Compound & Space group & System & Theory & Result \\
\hline
SnCd$_{3}$Si$_{2}$O$_{8}$ & No. 12 & - & HSE & strong optical absorption onset E$_{onset}$ at 10 μm⁻¹ 3.019 eV; 589 nm reflectivity 10.92 %; n(589 nm) 1.987; extinction coefficient at 589 nm 0.000; n(193 nm) 1.894; extinction coefficient at 193 nm 0.546 \\
Y₂SiCrO₈ & I-4, tetragonal & pressurized to 2 GPa & GGA-PBEsol & strong optical absorption onset E$_{onset}$ at 10 μm⁻¹ 2.031 eV; 589 nm reflectivity 23.02 %; n(589 nm) 2.720; extinction coefficient at 589 nm 0.543; n(193 nm) 2.411; extinction coefficient at 193 nm 0.796 \\
AgHg2InS4 & Cm & - & r²SCAN & strong optical absorption onset E$_{onset}$ at 10 μm⁻¹ 2.264 eV; 589 nm reflectivity 23.12 %; n(589 nm) 2.786; extinction coefficient at 589 nm 0.401; n(193 nm) 2.190; extinction coefficient at 193 nm 1.418 \\
orthorhombic PbCsBr$_{3}$ & - & - & MGGAC & strong optical absorption onset E$_{onset}$ at 10 μm⁻¹ 4.597 eV; 589 nm reflectivity 10.61 %; n(589 nm) 1.966; extinction coefficient at 589 nm 0.000; n(193 nm) 1.817; extinction coefficient at 193 nm 1.349 \\
pyrochlore Pt$_{2}$Lu$_{2}$O$_{7}$ & - & -1.2% biaxial strain parallel to (111) & r²SCAN & strong optical absorption onset E$_{onset}$ at 10 μm⁻¹ 3.224 eV; 589 nm reflectivity 22.60 %; n(589 nm) 2.813; extinction coefficient at 589 nm 0.000; n(193 nm) 1.911; extinction coefficient at 193 nm 1.258 \\
Cu$_{2}$BeGeS$_{4}$ & No. 39 & - & HSE & strong optical absorption onset E$_{onset}$ at 10 μm⁻¹ 3.093 eV; 589 nm reflectivity 21.13 %; n(589 nm) 2.701; extinction coefficient at 589 nm 0.003; n(193 nm) 2.827; extinction coefficient at 193 nm 1.325 \\
Ca3Ga3Sn2VO14 & P321 & on the lattice of Ca3Al3Sn2VO14 & GGA-PBEsol & strong optical absorption onset E$_{onset}$ at 10 μm⁻¹ 2.471 eV; 589 nm reflectivity 20.26 %; n(589 nm) 2.615; n(193 nm) 1.968; extinction coefficient at 193 nm 0.881 \\
Ba$_{3}$As$_{2}$S$_{8}$ & No. 164 & -0.75% biaxial strain parallel to (0001) & DD-r2SCANH & strong optical absorption onset E$_{onset}$ at 10 μm⁻¹ 4.311 eV; 589 nm reflectivity 15.53 %; n(589 nm) 2.301; extinction coefficient at 589 nm 0.000; n(193 nm) 2.905; extinction coefficient at 193 nm 1.013 \\
AuCuBi2O2S2 & P-4m2 & on the lattice of AgCuBi2O2S2 & r2SCAN+D3(BJ) & strong optical absorption onset E$_{onset}$ at 10 μm⁻¹ 1.640 eV; 589 nm reflectivity 35.32 %; n(589 nm) 3.653; extinction coefficient at 589 nm 0.970; n(193 nm) 2.270; extinction coefficient at 193 nm 2.207 \\
2H-WTe$_{2}$ & No. 194 & external pressure of 1 GPa & DD-RSH-CAM & strong optical absorption onset E$_{onset}$ at 10 μm⁻¹ 1.672 eV; 589 nm reflectivity 41.57 %; n(589 nm) 4.376; extinction coefficient at 589 nm 1.027; n(193 nm) 1.574; extinction coefficient at 193 nm 2.459 \\
Ba2MgMoO6 & Fm-3m & - & r²SCAN & strong optical absorption onset E$_{onset}$ at 10 μm⁻¹ 3.123 eV; 589 nm reflectivity 18.36 %; n(589 nm) 2.499; extinction coefficient at 589 nm 0.000; n(193 nm) 2.011; extinction coefficient at 193 nm 0.054 \\
CsICl$_{6}$ & No. 148 & - & WC & strong optical absorption onset E$_{onset}$ at 10 μm⁻¹ 2.639 eV; 589 nm reflectivity 19.04 %; n(589 nm) 2.548; extinction coefficient at 589 nm 0.000; n(193 nm) 1.292; extinction coefficient at 193 nm 0.004 \\